Bi2Hg3TaF12 in P-1, triclinic by r²SCAN+rVV10 -> average volume per atom 17.5 A^3/atom
Re14RuOs in Amm2, orthorhombic by r2SCAN meta-GGA -> average volume per atom 14.6 A^3/atom
K2LaSbS4 in C2, monoclinic, spin-restricted by r²SCAN+rVV10 -> compression modulus 38 GPa
HfTaNi in P4/mbm, tetragonal, (332)-oriented surface, spin-restricted by r2SCAN meta-GGA -> surface energy σ 2.39 J m-2
Sr4TaO6 in I4/mcm, tetragonal by r²SCAN, for the best-conducting or the mean polarisation -> lowest plasmon energy ħω_p (highest-conductivity or averaged polarization) 1.54 eV
Sc4NbV3Ir8Sb8 in P-4, tetragonal by r2SCAN meta-GGA -> compression modulus 161 GPa
LaCu2O4 in Ima2 by r²SCAN+U -> formation energy -1.83 eV per atom
ScAl2MoO6 in P-3m1, trigonal by r²SCAN+U -> density 4.62 g/cm^3, signed distance to the hull of all other phases (positive above) 20 meV atom⁻¹
Sc5Ta2B12 in Immm by r²SCAN, harmonic -> lowest zone-center optical phonon frequency from r2SCAN (imaginary modes shown as negative) 104 1/cm, ω_max(Γ) (r2SCAN, no LO-TO splitting) 815 1/cm, min. cell-doubling phonon freq. (r2SCAN, imaginary as negative) 46 1/cm, r2SCAN most negative phonon frequency (0 if no imaginary modes) 0 1/cm, maximum phonon frequency (r2SCAN) 815 1/cm, average phonon frequency (r2SCAN) 470 1/cm
In2Al3As5 in Imm2, orthorhombic by r²SCANh -> total (electronic + ionic) dielectric constant 11.4
MgMoB4 in P6/mmm, hexagonal by r2SCAN meta-GGA -> average volume per atom 9.1 A^3/atom
Zn3H2Br4 in Fdd2 by HSE06 hybrid DFT -> calculated VBM–CBM gap 4.93 eV
LuSbS3 in Pnma by HSE06 hybrid DFT -> calculated direct band gap 1.91 eV
La2FeMoO6 in P21/c by r²SCAN+U -> compression modulus 176 GPa
CaSnN2 in R-3m, rhombohedral, carriers: electrons, per-atom: 0.05 by r2SCAN meta-GGA -> superconducting critical temperature Tc with 0.05 added electrons per atom in r2SCAN 1.4 K, anisotropic Tc at a doping of 0.05 electrons per atom (r2SCAN) 3.9 K, λ (r2SCAN, electron doping of 0.05 e/atom) 0.39, r2SCAN logarithmically averaged phonon energy ħω_log with 0.05 added electrons per atom 39.2 meV
TiNbO4 in P21212, orthorhombic by r²SCAN+U -> density 5.03 g/cm^3
Sc2Rh6B in Fm-3m, (311) surface by r2SCAN meta-GGA -> surface energy σ 2.46 J m-2
chromium(III) phosphide in P-6m2, hexagonal, spin-orbit: if heavy by r2SCAN meta-GGA -> 300 K resistivity of 8-nm-wide square nanowires from r2SCAN, corrected for spin-orbit interaction where applicable 32.3 μΩ·cm
CuHg2AlTe4 in I-42m by r2SCAN meta-GGA -> density 6.68 g/cm^3, signed distance to the hull of all other phases (positive above) 9 meV atom⁻¹, cohesive energy 2.49 eV per atom
CuBe2BS4 in Pmn21, orthorhombic by r2SCAN meta-GGA -> formation energy -0.83 eV per atom
HfZrCu in I4mm by r2SCAN meta-GGA -> average volume per atom 18.9 A^3/atom
In(TeO3)F in P21/c, monoclinic by r2SCAN meta-GGA -> formation energy -1.72 eV per atom
Zn2SiS2 in Imm2, temperature: 300 by r2SCAN meta-GGA -> lattice contribution to the thermal conductivity at 300 K (directional average, single isotope per element, r2SCAN + BTE) 15.75 W/mK, Γ_4ph/Γ_total of heat-carrying phonons at 300 K (r2SCAN, BTE) 12.8 %, cutoff MFP giving half of the total lattice thermal conductivity at 300 K by the BTE with the r2SCAN meta-GGA 212.8 nm
MgCd2Sb2 in P42/nmc, tetragonal, temperature: 300 by r²SCAN+rVV10 -> max. principal κL (300 K, BTE, r2SCAN) 0.66 W/mK, lattice contribution to the thermal conductivity at 300 K (directional average, single isotope per element, r2SCAN + BTE) 0.59 W/mK, Γ_4ph/Γ_total of heat-carrying phonons at 300 K (r2SCAN, BTE) 25.7 %, cutoff MFP giving half of the total lattice thermal conductivity at 300 K by the BTE with the r2SCAN meta-GGA 4.6 nm, r2SCAN phonon thermal conductivity in the a direction at 300 K from Boltzmann transport theory 0.66 W/mK, lattice thermal conductivity along the b axis at 300 K (BTE, r2SCAN) 0.66 W/mK